First-principles data

- Al0.75Ga0.25As/Al0.9375Ga0.0625As0.875P0.125 heterojunction, coherently strained to (001)-oriented GaAs: HSE06 + SOC electron barrier from the first layer into the second -0.158 eV, hole barrier from the first layer into the second 0.162 eV, calculated first layer's gap 1.961 eV, calculated second layer's gap 1.964 eV
- In0.6875Ga0.3125As0.5625P0.4375/GaAs heterojunction, coherently strained to (001)-oriented GaAs: HSE06 + SOC electron barrier from the first layer into the second 0.303 eV, hole barrier from the first layer into the second 0.018 eV, calculated first layer's gap 0.983 eV, calculated second layer's gap 1.304 eV